DFT results

According to r2SCAN, a Zn atom (bonded to 4 O; 3.84 Å from the defect) (the higher in shift of 2 such) at an O vacancy holding one H (charge -1; as H on metal; the missing O was bonded to 1 Ga and 2 Zn; nearest metals Ga at 1.5 Å, Zn at 1.5 Å, Zn at 1.9 Å, Zn at 3.1 Å and Zn at 3.2 Å) in amorphous Ga-Zn-O with Ga:Zn = 1:5 (remark: not checked against measurements; a learned potential made the glass; it may ionize in a larger cell; metals trap two of the electrons, and in HSE06 such forms are almost never as stable as charge +1; without the cell's charged background, about 0.2 eV higher per unit of positive charge; with the core hole its sign may differ) has an initial-state contribution to the Zn 1s binding energy shift from the average over Zn atoms in the defect-free film of -0.19 eV and an initial-state Zn 1s core-level shift (CLS) from the same atom's binding energy in the pristine structure of -0.17 eV.

At the r2SCAN level, a Zn atom (bonded to 4 O; 3.59 Å from the defect) at interstitial H (charge -1; as a hydroxyl; nearest metals Zn at 2.4 Å, Zn at 2.5 Å, Zn at 2.6 Å, Zn at 2.6 Å and Ga at 3.2 Å) in amorphous Ga-Zn oxide (Ga:Zn = 1:2) (remark: not checked against measurements; a learned potential made the glass; metals trap two of the electrons, and in HSE06 such forms are almost never as stable as charge +1; includes a lasting rearrangement of the glass; without the cell's charged background, about 0.2 eV higher per unit of positive charge; with the core hole its sign may differ) shows an initial-state contribution to the Zn 1s binding energy shift from the average over Zn atoms in the defect-free film of 0.63 eV and an initial-state Zn 1s core-level shift (CLS) from the same atom's binding energy in the pristine structure of 0.05 eV.

According to r2SCAN, a Zn atom (bonded to 4 O; 3.41 Å from the defect) at an O vacancy holding two H (charge 0; as two H on metals; the missing O was bonded to 1 In and 3 Zn; nearest metals Zn at 1.9 Å, Zn at 2.0 Å, In at 2.1 Å, Zn at 2.7 Å and Zn at 2.9 Å) in amorphous In-Zn-O with In:Zn = 1:2 (remark: not checked against measurements; a learned potential made the glass; with the core hole its sign may differ) has an initial-state contribution to the Zn 1s binding energy shift from the average over Zn atoms in the defect-free film of -0.33 eV and an initial-state Zn 1s core-level shift (CLS) from the same atom's binding energy in the pristine structure of -0.16 eV.